Calculated properties

r2SCAN+rVV10 run on Ge(100)-(2×1) with H-Ge-Ge-H surface dimers, reaction Ge-H* + ZrCp(NMe2)3 → Ge-Zr(C5H5)(NMe2)2* + HNMe2 (ligand exchange on a hydrogen-ended surface), 1.28 nm² cell (remark: not checked against measurements) finished: precursor-state adsorption energy before reaction (negative = bound) = -0.67 eV, energy of reaction between isolated reactants and isolated products = -0.64 eV, product-complex energy relative to the separated reactants (products adsorbed, not yet desorbed) = -1.17 eV, desorption energy of the gas-phase product = 0.53 eV
rev-vdW-DF2//r2SCAN+rVV10 run on bare α-quartz SiO2(0001), closed by siloxane bridges, reaction H2 → H* + H* (dissociative adsorption), 1.44 nm² cell (remark: not checked against measurements) finished: energy of adsorption of the unreacted species (exothermic taken as negative) = -0.05 eV, reaction energy from separated reactants to product at the most stable site found = 0.29 eV
rev-vdW-DF2//r2SCAN+rVV10 run on H-terminated Si(001)-(2×1) except at the reaction site, reaction Ga(C2H5)3(g) → Ga(C2H5)2* + C2H5* (dissociative adsorption) at neighbouring atoms of two dimers in one row (bare Si and bare Si), 2.36 nm² cell (remark: not checked against measurements) finished: precursor-state adsorption energy before reaction (negative = bound) = -1.21 eV, E(product) − E(separated reactants) = -3.19 eV
RPBE//r2SCAN+rVV10 run on β-Si3N4(0001) surface with 6.0 NH2/nm² and 6.0 NH/nm², reaction N-H* + Y(MeCp)3 → N-Y(MeCp)2* + MeCpH (first ligand exchange), 1.50 nm² cell (remark: not checked against measurements) finished: energy of adsorption of the unreacted species (exothermic taken as negative) = 0.89 eV, E(separated products) − E(separated reactants) = 1.18 eV, final-state energy with the by-product desorbed, referenced to the isolated reactants (best site found) = 1.13 eV, reaction energy ΔE from non-interacting reactants to adsorbed products, desorption not included = 1.72 eV, E_des of the gas-phase product = -0.53 eV
rev-vdW-DF2//r2SCAN+rVV10 run on otherwise clean AlN(10-10), reaction H2(g) + Cl* → H* + HCl(g) (exchange with a surface group; the molecule's H atom bonds to the surface group's Cl atom, and the rest of the molecule stays on the surface) at a surface Al atom, a neighbouring N bears H, 1.23 nm² cell (remark: not checked against measurements) finished: precursor-state adsorption energy before reaction (negative = bound) = -0.25 eV, energy of reaction between isolated reactants and isolated products = 2.31 eV
rev-vdW-DF2//r2SCAN+rVV10 run on alpha-Al2O3(0001) bearing 5.1 terminal F/nm² and 5.1 bridging F/nm² after fluorination, etch step *AlF2 + HCl(g) → *AlF2-Cl + H (on 1 O) (HCl splitting its H-Cl bond), 1.37 nm² cell (remark: not checked against measurements) finished: adsorption energy of the pre-reaction complex (negative if exothermic) = -0.38 eV, energy change on forming the product from the separated reactants = -0.24 eV